DFT results

## irarsite (IrAsS) (space group P2_13)
r2SCAN+rVV10 results
density: 10.22 g/cm³
energy above competing phases: 5 meV/atom
cohesive energy: 5.29 eV/atom
experiment: IrAsS (pyrite-type derivative): density 10.23 g/cm³ (298 K, X-ray density)

## Ti10HgPbSb4 (space group I422)
r2SCAN meta-GGA results
density: 7.60 g/cm³
energy above competing phases: 12 meV/atom
cohesive energy: 4.20 eV/atom
states at Fermi level: 0.66 per eV per atom

## Co5Ru2Si (space group Pbam)
r2SCAN meta-GGA results
largest atomic moment: 1.93 μB
magnetisation: 1.35 T
size of the spin polarisation at Fermi level: 14 %

## Pd5Te2(11-1) surface (space group C2/m)
r2SCAN meta-GGA results
remark: perhaps lowered by a distortion
surface energy: 0.70 J/m²

## ZnAlSbTe (space group R3m)
r2SCAN+rVV10 results
formation energy: -0.25 eV per atom

## Sr2CoSi2O7 (space group P-421m)
r2SCAN+U, with HSE06's ε∞ results
largest coupling of a longitudinal thickness vibration: 0.0 %
largest longitudinal piezoelectric voltage coefficient: 0.8 mV m/N
largest harvesting figure e31,f²/ε: 0.2 GPa
largest coupling of a shear thickness vibration: 0.1 %

## Ge5Te6 (space group R-3m)
vdW-DF-cx results
density: 6.41 g/cm³
energy above competing phases: 8 meV/atom
states at Fermi level: 0.56 per eV per atom

## TlPdF6 (space group C2/c)
r2SCAN+rVV10 results
formation energy: -1.72 eV per atom

## Zr3Ta2C5 (space group R-3m)
the bands' velocities (r2SCAN, with PBEsol's spin-orbit correction) results
plasma energy in r2SCAN: 5.12 eV

## HfIrZn (space group Cmcm)
r2SCAN meta-GGA results
magnetic moment: 0.00 μB per atom

## LaNi2Si2 (space group C2/c)
r2SCAN meta-GGA results
magnetic moment: 0.00 μB per atom

## MgAgAs-type ErPdSb
r2SCAN+rVV10 results
volume: 22.8 Å³ per atom

## Ni2Ga3 (space group P-3m1)
isotropic Eliashberg theory in r2SCAN results
superconducting temperature by isotropic Eliashberg theory: 0.0 K

## tetragonal ZrOS, temperature: 300
HSE06 hybrid DFT results
lattice thermal conductivity in its best direction at 300 K by the Boltzmann equation in HSE06: 20.15 W/(m K)
mean lattice thermal conductivity with one isotope of each element at 300 K by the Boltzmann equation in HSE06: 17.66 W/(m K)
share of the heat-carrying phonons' scattering that is by four-phonon collisions at 300 K by the Boltzmann equation in HSE06: 3.3 %
free path beyond which half of the heat is carried at 300 K by the Boltzmann equation in HSE06: 18.9 nm
lattice thermal conductivity along a at 300 K by the Boltzmann equation in HSE06: 20.15 W/(m K)
lattice thermal conductivity along b at 300 K by the Boltzmann equation in HSE06: 20.15 W/(m K)

## ordered Bi2Se1.5S1.5 (space group R3m)
r2SCAN+rVV10 results
free path beyond which half of the heat is carried at 300 K by the Boltzmann equation in r2SCAN: 40.1 nm
mean lattice thermal conductivity with one isotope of each element at 300 K by the Boltzmann equation in r2SCAN: 2.05 W/(m K)
share of the heat-carrying phonons' scattering that is by four-phonon collisions at 300 K by the Boltzmann equation in r2SCAN: 7.3 %

## Heusler Au2TiIn
r2SCAN meta-GGA results
shear modulus: 28 GPa
Young's modulus: 79 GPa